Simulation summary

DFT-r2SCAN gives interstitial O near the interface of SiO$_{2}$ on Si$_{0.5}$Ge$_{0.5}$(001) strained to Si (0.3 Å into the amorphous SiO2 from interface 1, bonded to 2 Si at charge 0, bonded to 2 Si at charge -2) (remark: one site in one model; shallow levels aren't counted) a charge state stable throughout the band gap of Si$_{0.5}$Ge$_{0.5}$ of 0.00 e.